Mo4Ta3Ti (P4/mmm) by DFT (r2SCAN) -> CIE 1976 lightness 76, color coordinate a* 2, color parameter b* 1, C* (CIELAB color) 2